Heusler Cu2ZrAl (Fm-3m) (averaged over orientations, single crystal with fully diffuse surfaces) was studied in RPBE + a Boltzmann size-effect model (remark: not checked against measurements; its bulk resistivity comes from a calculation that missed its lab check), where its thin-film resistivity at 295 K and 5 nm thickness equals 30.0 uOhm cm, its thin-film resistivity at 295 K and 10 nm thickness equals 23.7 uOhm cm, its thin-film resistivity at 295 K and 20 nm thickness equals 20.5 uOhm cm and its thin-film resistivity at 295 K and 50 nm thickness equals 18.7 uOhm cm.
Within ωB97M-V//PBE0-D3(BJ), the gas-phase reaction TeEtCl → TeCl + Et (remark: spin-orbit coupling is treated only roughly) is found to have a BDE_298 of 211.0 kJ/mol, a reaction Gibbs free energy at 298 K and 1 bar of 163 kJ/mol, a reaction Gibbs free energy at 500 K and 1 bar of 129 kJ/mol and a reaction Gibbs free energy at 700 K and 1 bar of 96 kJ/mol.
Within LAK on r²SCAN geometries, an O atom (bonded to 1 In and 2 Ga; 3.95 Å from the defect) at an O vacancy holding two H (charge +2; as one H on metal and a hydroxyl; the missing O was bonded to 2 In, 1 Ga and 1 Zn; nearest metals Zn at 2.0 Å, Ga at 2.1 Å, In at 2.5 Å, In at 2.9 Å and Ga at 3.2 Å) in amorphous 1:2:1 indium-gallium-zinc oxide (remark: such values missed their lab check; a learned potential made the glass) is found to have a ¹⁷O QCC (C_Q) of 4.53 MHz.
Within r²SCAN-D4/SMD//B3LYP-D4, the aqueous-phase reaction between HF and GeF$_{3}$(SnH$_{3}$) forming GeF$_{4}$ and SnH$_{4}$ (undissociated species, c = 1 mol/L, pure H2O as implicit solvent only) (remark: checked against only a few measurements; the continuum hydrates HF too weakly) is found to have a reaction free energy at 25 °C of 45.8 kJ/mol.
SF$_{6}$ on an a-Al$_{2}$O$_{3}$ surface with an OH density of 7.2 nm⁻² (non-dissociative adsorption, θ = 0.90 nm⁻²) was studied in r²SCAN+rVV10 (remark: one small patch, and a learned potential made the glass; the surface is metastable, as it has a lower form; a bond of the surface opens), where its E$_{def}$(surface) equals -0.01 eV, its adsorbate contribution to the deformation energy equals 0.01 eV, its adsorbate-surface interaction energy relative to the deformed fragments equals -0.42 eV and its E$_{c}$^nl contribution to E$_{ads}$ equals -0.27 eV.
An O atom (neighbours In at 2.08 Å (which has 6 O), In at 2.10 Å (5 O), In at 2.10 Å (5 O)) in amorphous 3:1:2 indium-gallium-zinc oxide (no defects, quench #4) was studied in HSE06 ΔSCF on r²SCAN geometries (remark: not checked against measurements; a learned potential made the glass), where its E$_{B}$(O 1s) − ⟨E$_{B}$(O 1s, defect-free film)⟩ equals -0.79 eV.
Within r²SCAN with semicore states, an In atom (bonded to 6 O at 2.06 to 2.41 Å) in InGaZnO$_{4}$ in the amorphous state (no defects, quench #3) (remark: such values missed their lab check, which had only other elements; a learned potential made the glass; the sign means little, as η is near 1) is found to have a ¹¹⁵In quadrupole coupling C_Q (eQV_zz/h) of -302 MHz.
the reaction of the F⁻ anion with Si(OH)F$_{2}$–OSiH$_{3}$ (model compound for SiO$_{2}$) that cleaves the Si–O linkage in water (explicit solvation by 6 further H2O, 1 mol dm⁻³ etchant, by an associative mechanism) was studied in r²SCAN-D4/SMD//B3LYP-D4 (remark: this method missed its lab check), where its Gibbs energy of activation at 25 °C taken as the largest increase from the reactants or any preceding minimum equals 41.3 kJ/mol and its log10 of the pseudo-first-order Eyring rate constant per bond in s⁻¹ at 25 °C and 1 mol/L etchant equals 5.6.
initially bare wurtzite ZnO(10-10), after adsorbing 3.0 HCl per nm² (1.34 nm² cell) was studied in RPBE//r²SCAN+rVV10, where its E$_{vac}$(modified) − E$_{vac}$(unmodified), each relative to the potential deep in the slab equals 0.77 eV.
The reaction Hf* + F* + HCl(g) → HfCl* + HF(g) at a top Hf atom (originally bonded to 6 F) on HfF4(100) (1.52 nm² cell) was studied in rev-vdW-DF2//r²SCAN+rVV10 (remark: not checked against measurements), where its energy change on ligand uptake equals 0.25 eV.
*CH$_{3}$OH + *O → *CH$_{3}$O + *OH on Ru(0001) was studied in RPBE//rev-vdW-DF2 (remark: not checked against measurements), where its reaction energy for separately adsorbed reactants and products equals 0.21 eV.
Within r²SCAN+rVV10, antipolar HfO$_{2}$ (orthorhombic, Pbca, No. 61) with site occupancies of 3.12% Y (cation) and 1.56% F (anion) (unstressed, disorder represented by a single Hf$_{31}$YO$_{63}$F quasirandom cell) is found to have an effective coordination of F atoms of 3.0 and a mean F bond length of 2.207 Å.